DFT results

rutile GeO2 (P42/mnm), vacancy on Ge's site, charge -4 by PBEsol (partly with r2SCAN force constants) + T-matrix (remark: not checked against measurements; the defect's scattering is probably a little low; a charged defect's resonance can depend on the cell's size; the change in the bonds probably reaches beyond the atoms calculated; a lower structure may have been missed; this charge state may not be the stable one) -> lowest frequency of resonant phonon scattering, identified from phase shifts, sharp or broad 4.1 THz
alpha-Al₂O₃, Al-site Pb (Pb_Al), net charge +1 e by PBEsol (partly with r2SCAN force constants) + T-matrix (remark: not checked against measurements; the defect's scattering is probably a little low; a charged defect's resonance can depend on the cell's size) -> lowest frequency of resonant phonon scattering, identified from phase shifts, sharp or broad 3.1 THz
monoclinic HfO₂ (No. 14), O-site As (As_O), O_3c site, defect charge +5, As relaxed to an interstitial-like position next to the vacated site by PBEsol (partly with r2SCAN force constants) + T-matrix (remark: not checked against measurements; the defect's scattering is probably a little low; a charged defect's resonance can depend on the cell's size; the host's anharmonic force constants fit less well than usual) -> lowest frequency of resonant phonon scattering, identified from phase shifts, sharp or broad 1.8 THz
diamond cubic Si (No. 227), substitutional Co (Co_Si), net charge -1 e by r2SCAN + T-matrix (remark: not checked against measurements; rough, as its electronic state depends on the k-points; its structure depends on the supercell's size) -> lowest frequency of resonant phonon scattering, identified from phase shifts, sharp or broad 2.5 THz
MgO (Fm-3m), Zr on Mg's site, charge +1, 1 unpaired electron by r2SCAN + T-matrix (remark: not checked against measurements; the defect's scattering is probably a little low; a charged defect's resonance can depend on the cell's size; leaves out scattering by the defect's spin or reorientation) -> lowest frequency of resonant phonon scattering, identified from phase shifts, sharp or broad 5.2 THz
ZnTe (F-43m), interstitial H, charge -1 by PBEsol (partly with r2SCAN force constants) + T-matrix (remark: not checked against measurements; the defect's scattering is probably a little low; a charged defect's resonance can depend on the cell's size; rough, as an atom is too loosely held to be harmonic) -> lowest frequency of resonant phonon scattering, identified from phase shifts, sharp or broad 0.74 THz
3C-SiC, Si-site Ge (Ge_Si), neutral charge state by r2SCAN + T-matrix (remark: not checked against measurements) -> lowest frequency of resonant phonon scattering, identified from phase shifts, sharp or broad 6.8 THz
monoclinic Ga₂O₃, O-site H (H_O), three-coordinate oxygen site adjoining two Ga-centered tetrahedra, defect charge +1 by r2SCAN + T-matrix (remark: not checked against measurements; the defect's scattering is probably a little low; a charged defect's resonance can depend on the cell's size) -> lowest frequency of resonant phonon scattering, identified from phase shifts, sharp or broad 5.4 THz
wurtzite GaN (No. 186), Ga-site Li (Li_Ga), charge q = 0, 2S = 2 by PBEsol (partly with r2SCAN force constants) + T-matrix (remark: not checked against measurements; leaves out scattering by the defect's spin or reorientation; the change in the bonds probably reaches beyond the atoms calculated; from a small supercell, whose images affect the defect strongly; sensitive to a small gap between the defect's levels) -> lowest frequency of resonant phonon scattering, identified from phase shifts, sharp or broad 4.3 THz
zinc-blende GaAs (No. 216), As-site O (O_As), charge state -1, O relaxed off-center by HSE06 (partly with r2SCAN force constants) + T-matrix (remark: not checked against measurements; the defect's scattering is probably a little low; a charged defect's resonance can depend on the cell's size; from a small supercell, whose images affect the defect strongly) -> lowest frequency of resonant phonon scattering, identified from phase shifts, sharp or broad 1.2 THz
cubic BN, O at an interstitial site (Oᵢ), q = +1, 1 unpaired spin by r2SCAN + T-matrix (remark: not checked against measurements; the defect's scattering is probably a little low; a charged defect's resonance can depend on the cell's size; leaves out scattering by the defect's spin or reorientation) -> lowest frequency of resonant phonon scattering, identified from phase shifts, sharp or broad 10 THz
bixbyite In₂O₃ (No. 206), In-site Mo (Mo_In), C2 site of the In sublattice, net charge +3 by HSE06 (partly with r2SCAN force constants) + T-matrix (remark: not checked against measurements; the defect's scattering is probably a little low; a charged defect's resonance can depend on the cell's size) -> lowest frequency of resonant phonon scattering, identified from phase shifts, sharp or broad 2.7 THz